First-principles data

Task: estimate the r²SCAN result for ScTaO4 in No. 14.
Answer: high-frequency dielectric constant ε_∞ 4.85, minimum optical phonon frequency at q = 0 74 cm⁻¹, maximum zone-center phonon frequency with LO-TO splitting 865 cm⁻¹ and average frequency of the IR-active modes 99 cm⁻¹

Task: estimate the r²SCANh result for NaTiOF3 in No. 40.
Answer: high-frequency dielectric constant ε_∞ 2.57, minimum optical phonon frequency at q = 0 -38 cm⁻¹ and maximum zone-center phonon frequency with LO-TO splitting 995 cm⁻¹